the aqueous cleavage of the Ta-N bond of TaO(OH)2-NHTaO(OH)2 (a cluster model of the oxidised surface of a nitride of Ta) by H3PO4, 3 further explicit waters, etchant at 1 mol/L, a path on which the metal first binds the new group
functional: PBE0-D3(BJ)/SMD//B3LYP-D4
remark: this method missed its lab check; the change with temperature is unreliable; the metal has fewer neighbors than in many solids, so may react far more easily than its film; the metal may hold too few waters; ωB97M-V's barriers on metals are below measured ones; forms with a further bridge, which can be much lower, were left out
log10 of the Eyring rate per bond in s⁻¹ (80 °C, 1 mol/L of etchant): 3.9
log10 of the Eyring rate per bond in s⁻¹ (160 °C, 1 mol/L of etchant): 5.7

SiCl4 on hydroxylated m-HfO2 (-111) with 2.3 on-top OH, 2.3 bridging OH and 2.3 co-adsorbed H2O molecules per nm², non-dissociative adsorption, θ = 0.76 nm⁻²
functional: RPA@PBEsol//r2SCAN+rVV10
remark: not checked against measurements; at best metastable, as a reacted form is lower in r2SCAN+rVV10; a bond of the surface opens
adsorption energy (negative if bound): -1.04 eV

polar dissociation of an isolated BCl2(OH2) molecule to BCl(OH2)⁺ and Cl⁻ by electron impact
functional: B2GP-PLYP-D3(BJ)//ωB97X-D3(BJ)
remark: not checked against measurements
thermochemical threshold energy at 0 K: 7.39 eV

bare, unpassivated (10-10) AlN, O atom (in OH; bonded to H, and to Al of the surface) of reacted H2O (split into OH (on Al) and H (on N)), surface coverage 1.08 nm⁻²
functional: PBEsol ΔSCF on r2SCAN+rVV10 geometries
remark: its lab check passed, but had no case like this; other products may be lower
core-level O 1s binding energy (from the vacuum level of the adsorbate-free surface, calibrated to one measured line): 535.69 eV

clean Si(100)-p(2×2) surface with asymmetric dimers, O atom (in Cl2OW; bonded to W, and to Si of the surface) of reacted WOCl4 (split into Cl2OW (on Si) and 2 × Cl (on Si)), surface coverage 0.85 nm⁻²
functional: HSE06 ΔSCF on r2SCAN+rVV10 geometries
remark: not checked against measurements; other products may be lower; less sure, as electrons probably drifted into a level that the hole pulls down
core-level O 1s binding-energy shift (relative to O bonded to W in gaseous WOCl4): -2.39 eV

amorphous Al2O3/amorphous InGaZn4O7 heterostructure, O atom (bonded to 2 Al at 1.80 to 1.88 Å and 1 Zn at 1.90 Å; 2.8 Å from the defect's centre; 0.1 Å into the amorphous InGaZn4O7 from the interface) at C on O's site with added H (charge +4; spin moment 1 μB; 1.6 Å into the amorphous InGaZn4O7 from the interface) in a stack
functional: r2SCAN ΔSCF on HSE06 geometries
remark: atoms' shifts narrowly missed their lab check; one small model of the interface; the mean of any spin-split line; includes a wider rearrangement of the stack; a lower structure may be missing
core-level O 1s binding-energy shift (relative to the same atom without the defect): 0.51 eV

N vacancy in a stack of amorphous HfO2 and amorphous SiO2 between TiN(001) electrodes with 1.7 more O per nm², 4.2 Å inside the electrode from interface 1 (with the amorphous HfO2), at a site bonded to 6 Ti, 8.6×10¹³ per cm²
functional: DFT-PBEsol
remark: one site in one model; not checked against measurements
formation energy at the electrode's Fermi level (against N2 molecules): 2.69 eV

CH2NC(a) → CH2(a) + CN(a) on the (110) face of CsCl-prototype RuSi terminated by both Ru and Si
functional: r2SCAN+rVV10//rev-vdW-DF2
remark: not checked against measurements
reaction energy (each species adsorbed separately): 0.24 eV

a-Al2O3 slab with 7.2 surface OH per nm², MoO2Cl2 adsorbed on a full inhibitor layer of hexanethiol (bound by HexSH + OH* → C6H13S* + H2O; 4.5 per nm²), less one molecule per cell,, 10 Pa gas pressure, 1.11 nm² cell
functional: transition-state theory on r2SCAN+rVV10
remark: not checked against measurements; one patch of a glass that a learned potential made; the slab has a lower form; with estimated vibrations
log10 of the equilibrium fractional coverage by the intact molecule, ignoring reactions (400 °C): -9.2

Si2ON2 in Cmc21, interstitial Pt
functional: DFT (r2SCAN)
remark: the spin is unsure; a lower state may be missing
unpaired electrons (charge +2): 0.0
unpaired electrons (charge +1): 1
unpaired electrons (charge 0): 0.0
unpaired electrons (charge -2): 0.0
unpaired electrons (charge -4): 0.0
local moment on the Pt atom (charge +1, in its PAW sphere): 0.71 μB

interstitial O in amorphous InGaZnO4, at a site where it rests at charge 0 as a peroxide ion, with O bonded to In at 2.24 Å, In at 2.25 Å, In at 2.30 Å, and O bonded to Ga at 2.09 Å, Ga at 2.32 Å
functional: hybrid DFT (HSE06)
remark: a learned potential made the glass; not checked against measurements, and a related check on crystals missed; a single hole may be bound too weakly; one site in one model
transition level below conduction band (0/-1): 0.94 eV
transition level below conduction band (-1/-2): 1.17 eV
transition level above valence band (0/-1): 1.41 eV
transition level above valence band (-1/-2): 1.18 eV

reaction TiCl4* + Si* → TiCl3* + SiCl* on Si-terminated C49-TiSi2(021) (axes a < c < b)
functional: harmonic transition-state theory on r2SCAN+rVV10//rev-vdW-DF2
remark: the same calculation in rev-vdW-DF2 missed its lab check on barriers; the surface itself rearranges; the barrier may be too low, as DFT didn't follow the whole path; DFT didn't follow the whole path
log10 of the backward rate constant in s⁻¹ (300 °C, per site at unit coverages): -1.4

shorted MIM structure with TiC(001) plates and a (001)-oriented P4mm KNbO3 insulator, 17 cation planes thick, ending in KO, rock-salt TiC strained to fit the film, abrupt single-domain model
functional: PBEsol on r2SCAN+rVV10 geometries
remark: the same calculation in r2SCAN+rVV10 missed its lab check; the electrode is strained by up to 8.1%; sensitive to the k-mesh; carriers spilled into the film in r2SCAN+rVV10, so barriers and fields reflect a pinned band edge, not the interface; includes any change in the interface's bonding
change in the electron barrier on polarization switching (pointing away from the electrode minus toward it): 0.63 eV

the intrinsic stacking fault on (111) in a random diamond-cubic Si0.917Ge0.083 alloy, without segregation
functional: HSE06 on r2SCAN geometries
remark: the same calculation in r2SCAN missed its lab check
fault energy: 52.6 mJ/m²

the reaction CH3C(CH)(CH3)NH2* → CH3C(C)(CH3)NH2* + H* on Co(0001)
functional: rev-vdW-DF2
C-H distance in the transition state (breaking bond): 1.62 Å
magnitude of the transition state's imaginary frequency (rigid slab): 697 cm-1
net Bader charge on the adsorbate in the transition state: -0.45 e
zero-point correction to the forward barrier: -0.12 eV

F-atom loss on electron ionization of gaseous SiF2(NH3) (products: SiF(NH3)⁺ + F + 2 e⁻)
functional: ωB97M-V//ωB97X-D3(BJ)
remark: not checked against measurements
thermochemical threshold energy at 0 K: 12.33 eV

gaseous IrBr, name: iridium monobromide
functional: PBE0-D3(BJ)//ωB97X-D3(BJ)
remark: not checked against measurements
vertical ionization energy: 8.79 eV
adiabatic ionization energy: 8.80 eV

diamond (C), interstitial Zn, defect charge q = 0, n_def = 1 × 10^20 cm^-3, T = 300 K, RTA solution
functional: r2SCAN + T-matrix and Boltzmann transport
remark: this method missed its lab check
phonon frequency (below which 50% of the heat is carried): 4.7 THz
phonon mean free path (below which 50% of the heat is carried): 840 nm

gas-phase dissociative ionization e⁻ + AlMeBr → AlMe⁺ + Br + 2 e⁻
functional: r2SCAN-D4//ωB97X-D3(BJ)
remark: not checked against measurements
thermochemical threshold energy at 0 K: 10.85 eV

zinc-blende BP in F-43m, Cl on P's site
functional: DFT (r2SCAN)
unpaired electrons (charge +2): 0.0
unpaired electrons (charge +1): 1
unpaired electrons (charge 0): 0.0
local moment on the Cl atom (charge +1, in its PAW sphere): 0.05 μB

wurtzite-structure Al0.75Sc0.25N with 12.5% cation-site occupancy by zirconium and 4.17% charge-compensating metal-site vacancies, stress-free, Al28Sc12Zr6N48 SQS supercell, one configuration
functional: r2SCAN+rVV10
mean Born effective charge of N (perpendicular to c): -2.83 e
mean Born effective charge of N (along c): -3.06 e

α-quartz SiO2 in P3221, Se on O's site
functional: DFT (r2SCAN)
Bader charge of the Se atom (defect charge +2): -0.16 e
Bader charge of the Se atom (defect charge +1): -0.69 e
Bader charge of the Se atom (defect charge 0): -1.35 e
Bader charge of the Se atom (defect charge -2): -1.35 e

amorphous In-Zn-O with In:Zn = 5:1, Zn atom (bonded to 4 O at 1.88 to 2.38 Å), pristine structure from quench run 1
functional: HSE06 on r2SCAN geometries
remark: such values missed their lab check; a learned potential made the glass
quadrupole coupling C_Q of ⁶⁷Zn: 41.1 MHz

amorphous ZrO2/amorphous Al2O3 heterostructure, Al atom (bonded to 5 O at 1.82 to 1.93 Å; 0.4 Å into the amorphous Al2O3 from the interface) in a stack
functional: HSE06 ΔSCF
remark: atoms' shifts narrowly missed their lab check; one small model of the interface; the frozen core made Al's shifts 12% off in test molecules
core-level Al 2p binding-energy shift (relative to the mean line inside the amorphous Al2O3): -0.07 eV